Relaxed structures from a DFT study of W at the Σ9 (114)[1-10] symmetric tilt grain boundary in fcc Rh

They can include metastable forms and reference structures, such as a clean host or a free molecule. Learned potentials proposed many of the starting structures, and made any amorphous part.

A bicrystal and its third vector (Rh215W), relaxed in r2SCAN:
216
Lattice="10.7498 0 0 5.3749 11.4019 0.0095 0 0.0205 24.508" pbc="T T T"
Rh 3.36 2.841 0.063
Rh 6.047 2.841 0.064
Rh 8.733 2.841 0.063
Rh 11.422 2.842 0.064
Rh 6.047 10.68 0.661
Rh 8.735 10.68 0.66
Rh 11.422 10.68 0.66
Rh 14.108 10.68 0.66
Rh 3.359 6.333 1.079
Rh 6.047 6.335 1.081
Rh 8.734 6.333 1.079
Rh 11.422 6.331 1.08
Rh 2.017 1.375 1.725
Rh 4.703 1.374 1.726
Rh 7.39 1.374 1.726
Rh 10.077 1.375 1.725
Rh 2.014 4.127 2.219
Rh 4.702 4.123 2.219
Rh 7.389 4.123 2.219
Rh 10.076 4.127 2.219
Rh 8.732 8.626 2.241
Rh 11.421 8.624 2.241
Rh 14.109 8.626 2.242
Rh 6.046 8.626 2.252
Rh 6.047 11.068 3.2
Rh 8.734 11.065 3.199
Rh 11.422 11.063 3.198
Rh 14.11 11.065 3.199
Rh 4.702 6.619 3.372
Rh 7.392 6.619 3.372
Rh 10.079 6.622 3.373
Rh 12.765 6.623 3.373
Rh 3.359 2.267 3.841
Rh 6.047 2.267 3.846
Rh 8.735 2.267 3.841
Rh 11.422 2.27 3.839
Rh 4.703 9.167 4.444
Rh 7.39 9.167 4.444
Rh 10.079 9.165 4.446
Rh 12.764 9.165 4.446
Rh 3.36 4.725 4.647
Rh 8.732 4.725 4.647
Rh 11.421 4.729 4.647
Rh 6.046 4.726 4.651
Rh 2.015 0.382 5.332
Rh 4.702 0.376 5.333
Rh 7.392 0.376 5.333
Rh 10.08 0.382 5.332
Rh 6.047 7.222 5.625
Rh 8.733 7.227 5.626
Rh 11.422 7.227 5.633
Rh 14.11 7.226 5.625
Rh 4.702 2.847 6.129
Rh 7.391 2.847 6.129
Rh 2.014 2.851 6.121
Rh 10.079 2.851 6.121
Rh 6.047 9.879 6.631
Rh 8.723 9.873 6.614
Rh 11.422 9.882 6.635
Rh 14.12 9.873 6.614
Rh 4.704 5.32 6.922
Rh 7.389 5.32 6.922
Rh 10.076 5.325 6.913
Rh 12.767 5.325 6.913
Rh 0.673 0.98 7.616
Rh 3.362 0.977 7.607
Rh 6.048 0.975 7.599
Rh 8.733 0.977 7.607
Rh 4.701 7.941 7.809
Rh 7.393 7.941 7.809
Rh 10.085 7.945 7.818
Rh 12.759 7.945 7.818
Rh 3.357 3.449 8.387
Rh 6.047 3.421 8.418
Rh 8.737 3.448 8.387
Rh 11.422 3.43 8.396
Rh 7.396 10.486 8.885
Rh 10.09 10.506 8.913
Rh 12.754 10.506 8.913
Rh 15.447 10.486 8.884
Rh 3.358 6.041 9.045
Rh 8.735 6.041 9.045
Rh 11.421 6.009 9.034
Rh 6.046 6.037 9.051
Rh 2.019 1.579 10.039
Rh 10.076 1.579 10.039
Rh 6.047 8.482 10.011
Rh 8.738 8.476 10.009
Rh 11.422 8.515 10.036
Rh 14.107 8.476 10.009
Rh 4.708 1.549 10.107
Rh 7.387 1.549 10.107
Rh 4.702 4.319 10.513
Rh 7.392 4.319 10.513
Rh 10.079 4.325 10.513
Rh 12.764 4.325 10.514
Rh 6.047 10.762 11.186
Rh 8.747 10.757 11.189
W 11.421 10.798 11.201
Rh 14.096 10.756 11.19
Rh 3.361 6.421 11.572
Rh 6.047 6.428 11.582
Rh 8.732 6.422 11.572
Rh 11.421 6.424 11.577
Rh 3.355 2.905 12.211
Rh 6.046 2.906 12.214
Rh 8.737 2.906 12.211
Rh 11.421 2.899 12.203
Rh 4.704 8.559 12.328
Rh 7.388 8.559 12.327
Rh 10.079 8.564 12.325
Rh 12.763 8.563 12.325
Rh 2.009 0.758 12.894
Rh 4.676 0.76 12.899
Rh 7.416 0.76 12.898
Rh 10.083 0.758 12.894
Rh 4.703 5.123 13.347
Rh 7.39 5.122 13.347
Rh 10.077 5.122 13.346
Rh 12.766 5.122 13.346
Rh 11.421 10.104 13.931
Rh 6.046 10.066 13.969
Rh 8.734 10.063 13.973
Rh 14.109 10.063 13.973
Rh 2.017 2.822 14.5
Rh 4.708 2.832 14.512
Rh 7.386 2.832 14.512
Rh 10.077 2.822 14.5
Rh 6.048 7.324 14.488
Rh 8.735 7.314 14.507
Rh 11.423 7.335 14.479
Rh 14.11 7.314 14.509
Rh 2.016 0.381 15.441
Rh 4.705 0.384 15.449
Rh 7.389 0.384 15.449
Rh 10.077 0.381 15.441
Rh 3.359 4.823 15.637
Rh 6.047 4.84 15.647
Rh 8.735 4.823 15.637
Rh 11.422 4.822 15.636
Rh 4.703 9.177 16.095
Rh 7.393 9.177 16.095
Rh 10.081 9.175 16.09
Rh 12.764 9.175 16.09
Rh 3.358 2.274 16.7
Rh 6.047 2.276 16.703
Rh 8.736 2.274 16.7
Rh 11.422 2.275 16.7
Rh 4.701 6.717 16.918
Rh 7.391 6.717 16.919
Rh 10.079 6.718 16.913
Rh 12.763 6.719 16.913
Rh 6.046 11.067 17.575
Rh 8.734 11.062 17.577
Rh 11.421 11.062 17.583
Rh 14.108 11.062 17.577
Rh 2.015 4.216 17.887
Rh 4.701 4.216 17.889
Rh 7.393 4.216 17.889
Rh 10.079 4.216 17.887
Rh 6.047 8.596 18.382
Rh 8.732 8.593 18.383
Rh 11.421 8.594 18.381
Rh 14.111 8.593 18.383
Rh 2.015 1.563 18.884
Rh 4.702 1.563 18.884
Rh 7.39 1.563 18.884
Rh 10.077 1.563 18.884
Rh 3.358 6.12 19.187
Rh 6.047 6.121 19.185
Rh 8.736 6.12 19.187
Rh 11.422 6.122 19.185
Rh 7.39 10.469 19.851
Rh 10.078 10.468 19.853
Rh 12.766 10.468 19.852
Rh 15.454 10.469 19.85
Rh 3.358 3.502 20.069
Rh 6.046 3.504 20.068
Rh 8.734 3.502 20.069
Rh 11.421 3.503 20.068
Rh 4.701 8.009 20.662
Rh 7.39 8.01 20.662
Rh 10.077 8.009 20.665
Rh 12.763 8.009 20.665
Rh 0.671 0.958 21.138
Rh 3.358 0.959 21.136
Rh 6.046 0.959 21.136
Rh 8.734 0.958 21.136
Rh 4.702 5.401 21.315
Rh 7.391 5.401 21.315
Rh 10.078 5.4 21.317
Rh 12.764 5.4 21.317
Rh 2.015 2.962 22.271
Rh 4.702 2.963 22.27
Rh 7.391 2.963 22.27
Rh 10.078 2.962 22.271
Rh 6.046 9.864 22.288
Rh 8.734 9.867 22.281
Rh 11.42 9.865 22.287
Rh 14.107 9.867 22.281
Rh 3.359 7.118 22.782
Rh 6.047 7.118 22.782
Rh 8.734 7.118 22.782
Rh 11.422 7.117 22.783
Rh 2.016 0.666 23.429
Rh 4.703 0.668 23.428
Rh 7.39 0.668 23.428
Rh 10.078 0.666 23.429
Rh 4.703 5.021 23.853
Rh 7.39 5.021 23.853
Rh 10.078 5.02 23.853
Rh 12.766 5.02 23.853
Rh 4.703 8.585 24.447
Rh 7.39 8.585 24.447
Rh 10.078 8.584 24.446
Rh 12.766 8.584 24.446
